Computed values

Compound & Symmetry & Case & Functional & Result \\
\hline
HgAuK₂ & P2₁/m & - & r2SCAN & E_f -0.32 eV atom⁻¹ \\
Os₁₇Zr₅₄ & Immm & (101) facet & r2SCAN & surface formation energy 1.89 J/m² \\
Sr3Ga2O6 & R-3 & - & r2SCAN+rVV10 & bulk elastic modulus 101 GPa \\
Hf2ZnAl5 & Pbam & (041) surface & r2SCAN & E_vac − E_F 4.50 eV \\